formula, symmetry, case, theory, density of states within about 0.4 eV of the Fermi level [states/eV per atom]
ZrSnS2Te2, P-3m1, "neutral point defect V_Te, cell size N_atoms = 24", N12, 0.463